C11b NbSi2 [I4/mmm] (+4.5% shear strain between [100] and [001]) was studied in CHGNet 0.3.0 (machine-learned potential), where its E(ε) − E(0) equals -4.073 meV/atom and its shear stress component equals -0.359 GPa.
Within MACE-MPA-0 (machine-learned potential), Ru6CoSi7 [P4/mmm] is found to have a lowest optical phonon frequency at Γ (imaginary shown as negative) of 48.27 1/cm.